Crystal  Symmetry  Functional  ΔH_f [eV per atom]
titanium molybdenum carbide (TiMo2C2)  C2/c, no. 15  r2SCAN+rVV10  -0.4
CrCoB3  Cmcm  r2SCAN  -0.3